Simulation summary

Task: estimate the PBEsol result for TiIr [Cmmm] (+1.5% biaxial strain in the (001) plane) (remark: without LO-TO splitting).
Answer: top optical phonon 290 cm-1